First-principles data

Task: estimate the HSE result for the Hf_{Si}–B_{Si} center in α-quartz SiO2 [P3221] (charge 0, spin 1/2, about C1 symmetry, nucleus: Hf with 4 O at 1.90 to 2.03 Å, part of the defect, 2.03 Å from the atom with the most spin).
Answer: Voronoi spin population of the atom 0.004 electrons, spin-up minus spin-down p occupation in the atom's PAW sphere 0.002 electrons and d-orbital spin population in the atom's PAW sphere -0.001 electrons

Q: What does LAK on r2SCAN geometries give for an O atom (neighbours Ga at 1.83 Å (which has 5 O), Ga at 1.99 Å (6 O), In at 2.14 Å (5 O), In at 2.36 Å (5 O); 2.85 Å from the defect) at an O vacancy (charge 0; the missing O was bonded to 4 In; nearest metals In at 1.7 Å, In at 2.3 Å, In at 2.6 Å, In at 2.7 Å and Ga at 2.9 Å) in non-crystalline In-Ga oxide of metal composition In:Ga = 3:1 (remark: such values missed their lab check; a learned potential made the glass; it may ionize in a larger cell)?
A: The nuclear quadrupole coupling constant C_Q of ¹⁷O is 2.85 MHz and the EFG tensor asymmetry is 0.29.

Task: estimate the r2SCAN+rVV10 with HSE06 band edges + a hydrogenic model with r2SCAN's band mass result for the point defect Na_{Pb} in galena (PbS) [Fm-3m] (optimal growth conditions for doping, Na at -1.79 eV and Pb at -1.11 eV on a chemical-potential scale where the pure elements are 0) (remark: not checked against measurements).
Answer: defect formation energy ΔH_D,q (q = 0, E_F = E_V) -0.20 eV

Task: estimate the GGA-PBEsol result for titanium-doped HfO2 in the polar Pca2_1 phase, Ti on 6.25% of cation sites ((111) film, equibiaxial strain -2%, one SQS realization (Hf30Ti2O64), lowest unconstrained path found for polarization switching in 32 f.u.) (remark: not checked against measurements).
Answer: polarization switching barrier 25.9 meV per formula unit

Task: estimate the HSE06 on r2SCAN geometries result for W hopping between interstitial positions in Ta2AlC [P63/mmc] (remark: not checked against measurements; a hybrid on so coarse a k-mesh is unreliable in a metal).
Answer: in-plane migration barrier, (001) plane 1.31 eV

Q: What does r²SCAN give for the P_{Ge}–Hf_{Ge} center in alpha-quartz GeO2 [P3121] (charge +1, C1 symmetry, local vibrational mode: the 4th highest of 9, mostly of atoms other than the defect's P) (remark: may lie within the host's longitudinal optical band)?
A: The mode kinetic energy fraction on O at 1.55 Å from the defect P atom (higher value of 2 such neighbors) is 0.55, the fraction of the mode's kinetic energy on an O atom 1.55 Å from the defect's P (smaller fraction of 2 such atoms) is 0.18, the fractional contribution of the defect's phosphorus atom to the kinetic energy of the mode is 0.09, the fractional contribution to the kinetic energy of the mode from one oxygen atom located 1.53 Å from the defect phosphorus is 0.07 and the fractional contribution to the kinetic energy of the mode from one oxygen atom located 1.52 Å from the defect phosphorus is 0.05.

Q: What does r2SCAN ΔSCF give for the Y_{Hf}–W_{Hf} center in ordered Hf0.5Zr0.5O2 [Pc] (polar orthorhombic phase, Hf and Zr in alternate (001) planes, charge +1, atom: O with 1 W at 1.82 Å, 1 Zr at 2.36 Å and 1 Y at 2.40 Å, 1.8 Å from the defect) (remark: such values missed their lab check)?
A: The oxygen 1s core-electron binding energy minus its value at the same site in the defect-free lattice is 1.16 eV, the O 1s core-level binding energy shift relative to the average over O sites in the perfect crystal is 0.94 eV, the initial-state component of the oxygen 1s XPS chemical shift, referenced to the same crystallographic site in the defect-free host is 1.55 eV and the core-hole screening component of the oxygen 1s XPS chemical shift vs. the same crystallographic site in the defect-free crystal is -0.39 eV.

Q: What does PBE0-D3(BJ)/SMD//B3LYP-D4 give for Si-O bond breaking by OH⁻(aq) in SiO2 modeled as a Si(OSiH3)(OH)2-OSiH3 cluster (explicit solvation by 6 further H2O, 1 mol dm⁻³ etchant, by an associative mechanism) (remark: this method missed its lab check)?
A: The Gibbs free energy barrier at 25 °C (largest rise from the reactants or any preceding minimum) is 71.5 kJ/mol and the log10 of the Eyring rate constant per bond (s⁻¹) at 25 °C and 1 M etchant is 0.3.

Task: estimate the r²SCAN result for interstitial H (charge -1) in non-crystalline In-Ga oxide of metal composition In:Ga = 1:1 (remark: not checked against measurements; a learned potential made the glass; without the cell's charged background, about 0.2 eV higher per unit of positive charge; with the core hole its sign may differ; some sites include a lasting rearrangement of the glass; most sites probably have a lower form).
Answer: mean of 32 per-site averages of the initial-state O 1s XPS binding energy shift for oxygen within 4 Å of the defect, with respect to the same atoms in its absence -0.11 eV, initial-state O 1s BE shift (avg. over O within 4 Å of the defect vs. same atoms without it, min. of 32 sites) -0.30 eV and defect-induced change in the average initial-state 1s binding energy of the same oxygen atoms within 4 Å of the defect (maximum across 32 sites) 0.16 eV

Q: What does LAK on r2SCAN geometries give for a Zn atom (bonded to 4 O; 3.39 Å from the defect) (the lower in coupling of 2 such) at an O vacancy holding one H (charge -1; as H on metal; the missing O was bonded to 1 Ga and 2 Zn; nearest metals Ga at 1.8 Å, Zn at 1.9 Å, Zn at 2.5 Å, Ga at 2.9 Å and Zn at 3.4 Å) in amorphous indium gallium zinc oxide with an atomic ratio of In:Ga:Zn = 1:3:6 (remark: such values missed their lab check; a learned potential made the glass; it may ionize in a larger cell; metals trap two of the electrons, and in HSE06 such forms are almost never as stable as charge +1)?
A: The ⁶⁷Zn quadrupolar coupling constant C_Q is 13.5 MHz.

Task: estimate the LDA result for a 5-layer stack of H-MoTe2 in AbA CaC AbA BcB CaC stacking (stacking written from the bottom layer up, anion sites capitalized) (remark: not checked against measurements).
Answer: valence band maximum with respect to the top-surface vacuum level -5.074 eV and E_CBM − E_vac (top side) -4.367 eV

Q: What does RPBE on r2SCAN geometries give for the point defect Os_{B} in HfB2 [P6/mmm] (rich limits from the elemental reference phases or the onset of spontaneous vacancy formation, neglecting secondary compound phases) (remark: not checked against measurements; may not be converged with the cell's size)?
A: The dissolution energy of Os from bulk Os (Hf-rich) is 5.12 eV and the dissolution energy of Os from bulk Os (B-rich) is 6.58 eV.

Task: estimate the HSE06 on r2SCAN+rVV10 geometries result for a free-standing (001) film of 6 cation layers cut from polar orthorhombic (Pca21) HfO2 (polar axis c, with 1 HF taken up on each face per 26 Å² cell, faces named by its polarization as cut) (remark: not checked against measurements; the film left that phase as it relaxed, and what it became depends on the search; sensitive to the arrangement of H; the k-mesh can miss a band edge).
Answer: IP on the negative side of the polarization 8.51 eV and electron affinity (negative polarization face) 2.72 eV

Task: estimate the r²SCAN result for N on O's site in α-Al2O3 [R-3c] (net spin 1 μB at charge 0 and 0 μB at charge -1).
Answer: mass-weighted atomic displacement between the relaxed 0 and -1 charge states 1.42 amu^½ Å and peak atomic displacement for the 0/-1 charge-state pair 0.12 Å

Q: What does DD-PBE0 on HSE06 geometries give for the O_{i}–Sn_{Ga} center in β-Ga2O3 (charge 0, spin 1/2, on the Ga site with 6 O at a mean 2.00 Å, about C1 symmetry, nucleus: Ga with 6 O at 1.93 to 2.10 Å, 2.77 Å from the atom with the most spin) (remark: this charge is never the stable one)?
A: The C_Q(⁶⁹Ga) is 15.5 MHz and the Voronoi spin population of the atom is -0.003 electrons.

Task: estimate the rev-vdW-DF2 result for the reaction Ru(PhEt)(chd)* + O* → Ru(PhEt)* + cyclo[CH(O)CH2CH2CHCHCH]* on Ru(10-15) (PhEt: ethylbenzene, chd: 1,3-cyclohexadiene) (remark: the saddle is only one stage's, and another may be higher; the barrier may be too low, as DFT didn't follow the whole path; the barrier may be far too high, as the path may not begin at the reactant's lowest pose; the path may not begin at the reactant's pose; DFT didn't follow the whole path; the saddle is mainly another motion than the bond's breaking).
Answer: length of the forming C-O bond in the transition state 1.45 Å, imaginary frequency of the transition state (magnitude, rigid slab) 53 cm^-1, net QTAIM charge on the adsorbate in the transition state -0.93 e and zero-point energy correction to the forward activation energy -0.01 eV